Simulation summary

r²SCAN+U+rVV10 predicts that Ag2CoBr4 in I-42m has a magnetic moment per atom of 0.00 μB per atom.

hybrid DFT (HSE06) predicts that Ag2BaZrS4 in I-42m has a computed electronic band gap of 1.76 eV.

DFT (r2SCAN) gives HfBe3B2 (hafnium beryllium boride) in P6/mmm, hexagonal a crystal density of 6.98 g/cm3, an energy relative to competing phases of 374 meV per atom, an energy of cohesion of 5.18 eV atom⁻¹ and an electronic density of states at the Fermi level N(E_F) of 0.26 per eV per atom.

DFT (r2SCAN) predicts that PrIn4Te5 (praseodymium indium telluride) in R-3m, rhombohedral has a formation enthalpy of -0.68 eV atom⁻¹.

DFT (r2SCAN) predicts that Rb2MgZnF6 (rubidium magnesium zinc fluoride) in P4/mmm, tetragonal has a mean atomic volume of 13.6 Å³ per atom.

Experimentally, PdF2 (phase not stated) has a formation enthalpy of -468.6 kJ/mol (298.15 K). DFT (r2SCAN) gives palladium difluoride (PdF2) in Pbca, orthorhombic a formation enthalpy of -1.37 eV atom⁻¹.

r²SCAN+D4 predicts that SbBrF2 in I-4, tetragonal has a crystal density of 3.86 g/cm3.

r²SCAN, Reuss's bound at 300 K gives CaZrN2 (calcium zirconium nitride) in R-3m, rhombohedral a B_R (300 K, r2SCAN) of 167.4 GPa.

DFT (r2SCAN) predicts that YFe2Si2 in I4/mmm (no spin) has a modulus of rigidity of 94 GPa and an elastic modulus (E) of 233 GPa.

DFT (PBE) gives CsRuSb in P4/nmm a crystal density of 4.75 g/cm3, an energy relative to competing phases of 157 meV per atom, an energy of cohesion of 3.55 eV atom⁻¹ and an electronic density of states at the Fermi level N(E_F) of 0.56 per eV per atom.

PBEsol+DMFT at 1200 K with a fixed double counting gives Heusler Co2MnSb in Fm-3m (double counting: fixed, kelvin: 1200) a magnetic-ion share of the DMFT DOS at the gap edge where that share is smaller (0 if gapless or if a wide band sets the gap) of 0.0 %.

DFT (r2SCAN) gives VZn6 in C2/m a crystal density of 7.18 g/cm3, an energy relative to competing phases of 82 meV per atom, an energy of cohesion of 1.91 eV atom⁻¹ and an electronic density of states at the Fermi level N(E_F) of 0.26 per eV per atom.